Relaxed structures from a DFT study of these cases:
- cleavage on the (111) plane of HfN (Fm-3m)
- the (111) surface of HfN (Fm-3m)

They can include metastable forms, forms that only their symmetry keeps from distorting, and reference structures, such as a clean host or a free molecule. Many lattices were held, and may come from another functional. Learned potentials proposed many of the starting structures, and made any amorphous part.

A slab (6 Hf and 6 N atoms), relaxed in r2SCAN with the first 4 atoms held:
12
Lattice="3.198 0 0 1.599 2.7695 0 0 0 26.9" pbc="T T F"
Hf 0 0 11.472
N 3.198 1.846 12.778
Hf 1.599 0.923 14.083
N 0 0 15.389
Hf 1.598 0.924 6.248
N 3.197 0 7.564
Hf 3.198 1.846 8.794
N 1.599 0.923 10.141
Hf 3.198 1.846 16.698
N 1.599 0.923 17.896
Hf 1.605 2.766 19.556
N 3.203 1.843 20.332

A slab (6 Hf and 6 N atoms, net moment 0.7 μB), relaxed in r2SCAN with the first 4 atoms held:
12
Lattice="3.198 0 0 1.599 2.7695 0 0 0 26.9" pbc="T T F"
Hf 1.599 2.769 11.472
N 3.198 1.846 12.778
Hf 1.599 0.923 14.083
N 1.599 2.769 15.389
Hf 1.599 0.923 6.248
N 1.599 2.769 7.564
Hf 3.198 1.846 8.801
N 1.599 0.923 10.139
Hf 3.198 1.846 16.699
N 1.599 0.923 17.896
Hf 1.599 2.769 19.556
N 3.198 1.846 20.332

A slab (24 Hf and 24 N atoms), relaxed in r2SCAN with the first 16 atoms held:
48
Lattice="6.3959 0 0 3.198 5.5391 0 0 0 26.9" pbc="T T F"
Hf 0 0 11.472
Hf 3.198 0 11.472
Hf 1.599 2.77 11.472
Hf 4.797 2.77 11.472
N 3.198 1.846 12.778
N 6.396 1.846 12.778
N 4.797 4.616 12.778
N 7.995 4.616 12.778
Hf 1.599 0.923 14.083
Hf 4.797 0.923 14.083
Hf 3.198 3.693 14.083
Hf 6.396 3.693 14.083
N 0 0 15.389
N 3.198 0 15.389
N 1.599 2.77 15.389
N 4.797 2.77 15.389
Hf 1.599 0.923 6.251
Hf 4.797 0.923 6.251
Hf 3.198 3.693 6.251
Hf 6.396 3.693 6.251
N 0 0 7.569
N 3.198 0 7.569
N 1.599 2.77 7.569
N 4.797 2.77 7.569
Hf 3.198 1.846 8.796
Hf 6.396 1.846 8.796
Hf 4.797 4.616 8.796
Hf 7.995 4.616 8.796
N 1.599 0.923 10.147
N 4.797 0.923 10.147
N 3.198 3.693 10.147
N 6.396 3.693 10.147
Hf 3.198 1.846 16.703
Hf 6.396 1.846 16.703
Hf 4.797 4.616 16.703
Hf 7.995 4.616 16.703
N 1.599 0.923 17.901
N 4.797 0.923 17.901
N 3.198 3.693 17.901
N 6.396 3.693 17.901
Hf 0 0 19.562
Hf 3.198 0 19.562
Hf 1.599 2.77 19.562
Hf 4.797 2.77 19.562
N 3.198 1.846 20.338
N 6.396 1.846 20.338
N 4.797 4.616 20.338
N 7.995 4.616 20.338

A slab (24 Hf and 24 N atoms, net moment 2.7 μB), relaxed in r2SCAN with the first 16 atoms held:
48
Lattice="6.3959 0 0 3.198 5.5391 0 0 0 26.9" pbc="T T F"
Hf 0 0 11.472
Hf 3.198 0 11.472
Hf 1.599 2.77 11.472
Hf 4.797 2.77 11.472
N 3.198 1.846 12.778
N 6.396 1.846 12.778
N 4.797 4.616 12.778
N 7.995 4.616 12.778
Hf 1.599 0.923 14.083
Hf 4.797 0.923 14.083
Hf 3.198 3.693 14.083
Hf 6.396 3.693 14.083
N 0 0 15.389
N 3.198 0 15.389
N 1.599 2.77 15.389
N 4.797 2.77 15.389
Hf 1.599 0.923 6.246
Hf 4.797 0.923 6.246
Hf 3.198 3.693 6.246
Hf 6.396 3.693 6.246
N 0 0 7.565
N 3.198 0 7.565
N 1.599 2.77 7.565
N 4.797 2.77 7.565
Hf 3.198 1.846 8.801
Hf 6.396 1.846 8.801
Hf 4.797 4.616 8.801
Hf 7.995 4.616 8.801
N 1.599 0.923 10.141
N 4.797 0.923 10.141
N 3.198 3.693 10.141
N 6.396 3.693 10.141
Hf 3.198 1.846 16.704
Hf 6.396 1.846 16.704
Hf 4.797 4.616 16.704
Hf 7.995 4.616 16.704
N 1.599 0.923 17.901
N 4.797 0.923 17.901
N 3.198 3.693 17.901
N 6.396 3.693 17.901
Hf 0 0 19.562
Hf 3.198 0 19.562
Hf 1.599 2.77 19.562
Hf 4.797 2.77 19.562
N 3.198 1.846 20.338
N 6.396 1.846 20.338
N 4.797 4.616 20.338
N 7.995 4.616 20.338

A slab (24 Hf and 24 N atoms), relaxed in r2SCAN with the first 16 atoms held:
48
Lattice="6.3959 0 0 3.198 5.5391 0 0 0 29.5" pbc="T T F"
N 3.198 1.846 12.778
N 6.396 1.846 12.778
N 4.797 4.616 12.778
N 7.995 4.616 12.778
Hf 1.599 0.923 14.083
Hf 4.797 0.923 14.083
Hf 3.198 3.692 14.083
Hf 6.396 3.692 14.083
N 0 0 15.389
N 3.198 0 15.389
N 1.599 2.769 15.389
N 4.797 2.769 15.389
Hf 3.198 1.846 16.695
Hf 6.396 1.846 16.695
Hf 4.797 4.616 16.695
Hf 7.995 4.616 16.695
Hf 1.599 0.923 6.557
N 0.119 0.068 7.613
N 3.079 0.068 7.613
N 1.599 2.632 7.613
Hf 7.995 4.616 8.631
Hf 3.223 1.86 8.918
Hf 6.372 1.86 8.918
Hf 4.797 4.587 8.918
N 4.797 0.854 10.137
N 3.138 3.727 10.137
N 6.456 3.727 10.137
N 1.599 0.923 10.183
Hf 4.797 2.769 11.435
Hf 7.995 2.787 11.449
Hf 6.412 5.53 11.449
Hf 9.579 5.53 11.449
N 1.599 0.923 17.998
N 4.797 0.889 18.004
N 3.169 3.709 18.004
N 6.425 3.709 18.004
Hf 4.797 2.769 19.203
Hf 0.014 0.008 19.377
Hf 3.184 0.008 19.377
Hf 1.599 2.753 19.377
N 3.258 1.881 20.612
N 6.336 1.881 20.612
N 4.797 4.547 20.612
N 7.995 4.616 20.575
Hf 4.797 1.007 21.859
Hf 3.271 3.65 21.859
Hf 6.323 3.65 21.859
N 4.797 2.769 22.925

A slab (12 Hf and 12 N atoms), relaxed in r2SCAN with the first 8 atoms held:
24
Lattice="3.198 0 0 0 5.5391 0 0 0 26.9" pbc="T T F"
Hf 0 0 11.472
Hf 1.599 2.77 11.472
N 0 1.846 12.778
N 1.599 4.616 12.778
Hf 1.599 0.923 14.083
Hf 0 3.693 14.083
N 0 0 15.389
N 1.599 2.77 15.389
Hf 1.599 0.924 6.253
Hf 0 3.693 6.253
N 0 0.001 7.566
N 1.599 2.771 7.566
Hf 0 1.85 8.798
Hf 1.599 4.619 8.798
N 1.599 0.924 10.145
N 0 3.694 10.145
Hf 0 1.846 16.701
Hf 1.599 4.615 16.701
N 1.599 0.921 17.898
N 0 3.69 17.898
Hf 1.599 2.767 19.559
Hf 0 5.536 19.559
N 0 1.844 20.334
N 1.599 4.613 20.334

A slab (12 Hf and 12 N atoms, net moment 1.1 μB), relaxed in r2SCAN with the first 8 atoms held:
24
Lattice="3.198 0 0 0 5.5391 0 0 0 26.9" pbc="T T F"
Hf 0 0 11.472
Hf 1.599 2.77 11.472
N 0 1.846 12.778
N 1.599 4.616 12.778
Hf 1.599 0.923 14.083
Hf 0 3.693 14.083
N 0 0 15.389
N 1.599 2.77 15.389
Hf 1.599 0.925 6.253
Hf 0 3.695 6.253
N 0 0.002 7.565
N 1.599 2.771 7.565
Hf 0 1.85 8.801
Hf 1.599 4.62 8.801
N 1.599 0.925 10.145
N 0 3.694 10.145
Hf 0 1.846 16.7
Hf 1.599 4.615 16.7
N 1.599 0.921 17.897
N 0 3.691 17.897
Hf 1.599 2.767 19.558
Hf 0 5.536 19.558
N 0 1.844 20.333
N 1.599 4.613 20.333

A slab (12 Hf and 12 N atoms), relaxed in r2SCAN with the first 6 atoms held:
24
Lattice="3.198 0 0 0 5.5391 0 0 0 28.2" pbc="T T F"
Hf 1.6 0.923 12.777
Hf 0.001 3.692 12.777
N 0.001 0 14.083
N 1.6 2.769 14.083
Hf 0.001 1.846 15.388
Hf 1.6 4.616 15.388
N 0.001 0.029 6.525
Hf 1.6 4.625 7.382
Hf 0.001 1.771 7.54
N 1.6 0.907 8.868
N 0.001 3.711 8.878
Hf 1.6 2.794 10.17
Hf 0.001 5.536 10.163
N 0.001 1.85 11.457
N 1.6 4.616 11.465
N 1.6 0.919 16.709
N 0.001 3.692 16.701
Hf 1.6 2.772 18.002
Hf 0.001 5.514 17.995
N 0.001 1.862 19.297
N 1.6 4.597 19.288
Hf 1.6 0.998 20.625
Hf 0.001 3.683 20.784
N 1.6 2.74 21.64
